Simulation summary

## orthorhombic CCl<sub>2</sub>F<sub>2</sub> (Fdd2), 3 GPa
DD-r2SCANH results
computed E<sub>g</sub>: 9.7 eV

## trigonal La<sub>2</sub>O<sub>2</sub>Se (P-3m1), 0.5 GPa
r2SCAN results
computed E<sub>g</sub>: 2.8 eV

## Sn2GeC5 (Pm)
PBEsol results
remark: without LO-TO splitting
top zone-centre optical mode: 1696 cm⁻¹

## rhombohedral ordered Cd<sub>0.25</sub>Zn<sub>0.75</sub>Se (R3m), 3 GPa
PBEsol results
remark: without LO-TO splitting
top zone-centre optical mode: 249 cm⁻¹

## monoclinic Sr<sub>2</sub>Ca<sub>2</sub>Cd<sub>2</sub>P<sub>2</sub>BiSb (Cm)
PBEsol results
incompressibility: 41 GPa

## orthorhombic Au<sub>2</sub>SiS<sub>3</sub> (Cmc2<sub>1</sub>)
LMBJ results
hole eff. mass (directional harmonic avg.): 0.778 m0

## RuGa2 (Fddd), at 4.5 GPa
LDA results
atomic volume: 13 Å^3/atom

## hexagonal MgAg<sub>5</sub> (P-62m)
EAM (force field) results
atomic volume: 18 Å^3/atom

## orthorhombic Mn<sub>2</sub>InP<sub>2</sub> (Cmmm)
BEEF-vdW results
remark: not the ground state; doubtful
atomic volume: 18 Å^3/atom

## rhombohedral Sc<sub>3</sub>In<sub>3</sub>GaN<sub>7</sub> (R3m)
r2SCAN results
formation energy per atom: -0.9 eV/atom

## trigonal AgIn<sub>2</sub>GaF<sub>6</sub> (P-3m1)
PBEsol results
frequency of the lowest Γ-point optical mode (negative values denote imaginary frequencies): 24.44 cm⁻¹
mean high-frequency relative permittivity: 3.322
mean long-wavelength refractive index: 1.823
extraordinary minus ordinary refractive index: -0.107

## Na2YAgI5Br (P1)
PBEsol results
formation energy per atom: -1.3 eV/atom

## rhombohedral Na<sub>2</sub>ScInI<sub>6</sub> (R3)
PBEsol results
Debye temperature (elastic): 109.6 K

## orthorhombic W<sub>2</sub>N (Pmmn)
PET-OMat-S (machine-learned potential) results
formation energy per atom: -0.2 eV/atom
measured: W2N (face-centred cubic, Fm-3m): formation enthalpy -17.2 kcal/mol

## trigonal SiC (P3m1), biaxially strained by -1.5% in the (11-20) plane
GFN1-xTB (tight binding) results
strain energy: 7.419 meV atom⁻¹
avg. in-plane stress (+ = tension): -7.134 GPa

## trigonal SrLaPd<sub>2</sub>As<sub>2</sub> (P-3m1)
HSE06 results
density of states N(E) averaged over approximately E<sub>F</sub> ± 0.2 eV: 0.213 states/eV per atom